{"formula": "Sn4AuCuPd4", "sg": "C2/m, No. 12", "xc": "DFT (PBEsol)", "formation energy [eV/atom]": -0.39}
{"formula": "IrNdSi3", "sg": "I4mm, No. 107", "xc": "PBEsol+U", "density of states within about 0.2 eV of the Fermi level [states/eV per atom]": 0.305, "spin polarisation near the Fermi level [%]": 3.03, "largest spin moment on one atom [μB]": 2.871}
{"formula": "CaO2 (calcium peroxide)", "sg": "Cmcm, No. 63", "xc": "DD-r²SCANH", "calculated band gap [eV]": 6.32}
{"formula": "ordered Mg0.25Cd0.75S0.5Se0.5", "sg": "R3m, No. 160", "case": "(0001)-plane biaxial strain: -2%", "xc": "DFT (r2SCAN)", "volume [Å³/atom]": 20.5}
{"formula": "Zn2CsBO3Cl2", "sg": "R32, No. 155", "case": "(0001)-plane biaxial strain: -1.5%", "xc": "G0W0+BSE", "binding energy of the lowest direct exciton [eV]": 1.057, "energy of the lowest bright exciton [eV]": 6.153, "refractive index at 589 nm with excitons": 1.603}
{"formula": "BiLaK2S4", "sg": "P2/m, No. 10", "xc": "DFT (PBEsol)", "shear modulus (Hill average) [GPa]": 23.76, "Young's modulus (Hill average) [GPa]": 59.77, "Poisson's ratio (Hill average)": 0.258, "longitudinal speed of sound in a polycrystal [km/s]": 4.160, "transverse speed of sound in a polycrystal [km/s]": 2.377}
{"formula": "B2PSb", "sg": "P-4m2, No. 115", "case": "+2.25% [110]/[001] shear strain", "xc": "DFT (PBEsol)", "calculated smallest direct gap [eV]": 0.666}
{"formula": "VTiTa3N5", "sg": "P3m1, No. 156", "xc": "DFT (PBEsol)", "elastic constant C33 [GPa]": 844.3, "elastic constant C44 [GPa]": 210.5, "Poisson's ratio (Hill average)": 0.218, "longitudinal speed of sound in a polycrystal [km/s]": 7.405, "transverse speed of sound in a polycrystal [km/s]": 4.447, "elastic Debye temperature [K]": 679.8}
{"formula": "ordered In0.25Al0.75As0.25P0.75", "sg": "Amm2, No. 38", "xc": "PBEsol+SOC", "formation energy [eV/atom]": -0.43}
{"formula": "NiIrW2", "sg": "Pmmm, No. 47", "xc": "DFT (r2SCAN)", "electron-phonon coupling constant λ": 0.407, "electrons' mean free path at 300 K [nm]": 7.689}
{"formula": "Hg4STe3", "sg": "R3m", "xc": "DFT (PBEsol)", "remark": "doubtful; metallic, and in good metals electrons carry most of the heat; the lattice part leaves out scattering by electrons, so may be too high", "lattice thermal conductivity along the c axis at 300 K [W/(m K)]": 0.488}
{"formula": "Y2BiSbO8", "sg": "Cmmm", "xc": "DFT (r2SCAN)", "elastic Debye temperature [K]": 467.9}
{"formula": "GaIrHf", "sg": "F-43m, No. 216", "xc": "DFT (r2SCAN)", "density of states within about 0.2 eV of the Fermi level [states/eV per atom]": 1.516, "mean Fermi velocity [10⁵ m/s]": 2.393}
{"formula": "Ca2CO4", "sg": "Pnma", "xc": "DFT (r2SCAN)", "density [g/cm³]": 3.047, "mean distance to the nearest neighbour [Å]": 1.650, "lattice constant a [Å]": 10.70, "lattice constant b [Å]": 6.760, "lattice constant c [Å]": 4.704, "mean distance from the C site to its 4 nearest neighbours [Å]": 1.410}
{"formula": "ordered Sc0.25Al0.75N", "sg": "Amm2, No. 38", "case": "(010)-plane biaxial strain: +1%", "xc": "PET-MAD-S 1.6 (machine-learned potential)", "volume [Å³/atom]": 11.6}
{"formula": "Mg3HfTi2N6", "sg": "C2/m", "xc": "mBEEF", "remark": "doubtful", "electron effective mass [m_e]": 0.45}